PBEsol run on U3As4 in #220, Nb_U center, 1 in every 12 substituted finished: DOS near EF (about ±0.4 eV) = 1.976 states/eV per atom, spin polarisation in the vicinity of the Fermi level = 70.37 %, total magnetization of the cell = 21.44 μB, maximum spin magnetic moment on a single atom = 1.761 μB
PET-OMat-S (machine-learned potential) run on GaAuMg2Se4 in #121, (100) facet, film 14.8 angstroms in thickness finished: specific surface energy = 0.45 J/m²
PET-MAD-S 1.6 (machine-learned potential) run on In4N2PAs in P3m1, Ge substituting for P, 1 in 4 finished: substitution energy = 1.56 eV
HSE06 run on orthorhombic SrSnO3 in Pnma, S substituting for O (5-fold site), 1 in 24 finished: theoretical max. energy gap near EF = 3.002 eV, theoretical E_LUMO − E_HOMO = 3.002 eV [expt.: undoped SrSnO3 (Pnma): band gap 4.0 eV (approximate value)]
r²SCAN run on cubic Hf3N4, Cl_N center, 1 in every 16 substituted (remark: doubtful) finished: mean dopant–neighbour distance over the 9 closest atoms = 2.658 angstrom, change in average atomic volume = 7.343 %
r2SCAN+rVV10+SOC run on GaNb4C2P in #187 finished: DOS near EF (about ±0.4 eV) = 0.365 states/eV per atom
LDA run on NiKCsCl5 in #44 finished: volume = 26.6 Å^3/atom
PBEsol run on Mg5Zn in P4/mmm, (110) surface, 8.9 Å film finished: theoretical band gap = 0.00 eV
PBEsol run on Ga2Si2O7 in #14 finished: Debye temperature from elastic constants = 581.9 K
HSEsol run on ZnPt5Sc2 in #55, (100) facet, film 5.6 angstroms in thickness (remark: doubtful: it includes the strain energy of another functional's geometry) finished: specific surface energy = 2.21 J/m²
r²SCAN run on In2PdZr in #123 finished: DOS near EF (about ±0.2 eV) = 0.382 states/eV per atom, average electron speed at the Fermi level = 6.460 10⁵ m/s
PBEsol+DMFT run on VMo2WTe8 in #156, Te_i× center, 36-atom simulation cell finished: largest lasting magnetic moment of any d shell in the paramagnetic regime = 0.801 μB, max. instantaneous d moment = 2.033 μB
r²SCAN run on Si7C4Ge3 in #1, Li_i× center, 28-atom simulation cell finished: DOS near EF (about ±0.4 eV) = 0.117 states/eV per atom
r²SCAN run on Sn4HfS2Se8 in #156 finished: theoretical max. energy gap near EF = 0.725 eV, theoretical E_LUMO − E_HOMO = 0.725 eV
PET-OMAD-S (machine-learned potential) run on SrGa5 in P6/mmm, (11-20) surface, 11.4 Å film finished: specific surface energy = 0.66 J/m²
SevenNet-0 (machine-learned potential) run on Ag4SiCO6 in #6 (remark: doubtful: the cell and its end members may not have kept one structure) finished: mixing energy relative to Ag2CO3 and Ag2SiO3 in the P21/m structure = 8.119 meV/atom
PBEsol run on CoNiP in P4/nmm finished: DOS near EF (about ±0.4 eV) = 0.405 states/eV per atom
r²SCAN run on Cu9ScMg2 in #12, v_Mg× center, 36-atom simulation cell finished: DOS near EF (about ±0.4 eV) = 0.435 states/eV per atom
r²SCAN run on TaW2Mo8 in C2/m, (001) surface, 17.8 Å film finished: specific surface energy = 3.50 J/m²
PBEsol run on Al2B6N5P3 in #156, Se_P center (site 1 of 3), 16.7% Se doping finished: total magnetization of the cell = 1.006 μB, maximum spin magnetic moment on a single atom = 0.291 μB
PBEsol run on PdCoB2 in #14 finished: average distance from Pd to its 7 nearest neighbors = 2.267 angstrom
r²SCAN run on VBa2O4 in #14 finished: maximum spin magnetic moment on a single atom = 0.725 μB
HSE06 run on GaY2Te in #166 finished: DOS near EF (about ±0.2 eV) = 0.305 states/eV per atom, average electron speed at the Fermi level = 6.808 10⁵ m/s
PBEsol run on V2CaO6 in #12, In_V center, 1 in every 6 substituted (remark: doubtful) finished: total magnetization of the cell = 2 μB
HSEsol run on MnLaGe in #129, v_Ge× center, 24-atom simulation cell finished: total magnetization of the cell = 28.59 μB, maximum spin magnetic moment on a single atom = 3.957 μB
PBEsol run on In2Pd in #70, (100) facet, film 8.2 angstroms in thickness finished: specific surface energy = 0.88 J/m²
PBEsol run on CoFe5Hf6 in #71, (001) facet, film 6.6 angstroms in thickness finished: work function φ = 4.35 eV
N12 run on ScBiTe3, neutral Sc-on-Bi antisite in a sheet, 35-atom cell (remark: doubtful) finished: ionization potential (IP) = 5.54 eV
PBEsol run on CoPtO2 delafossite, Nb_Co center, 1 in every 7 substituted (remark: doubtful) finished: DOS near EF (about ±0.4 eV) = 0.469 states/eV per atom, spin polarisation in the vicinity of the Fermi level = 19.01 %, total magnetization of the cell = 1.799 μB
HSE06 run on wurtzite InP, Hg_In center, 1 in every 24 substituted (remark: doubtful: it includes the strain energy of another functional's geometry) finished: substitution energy = 1.93 eV
PBEsol run on Cd2SeS in #65 (remark: doubtful) finished: Poisson's ratio (Voigt–Reuss–Hill average) = 0.423
PET-OMat-S (machine-learned potential) run on Pd2Pt2Co in #139 finished: bulk elastic modulus = 183 GPa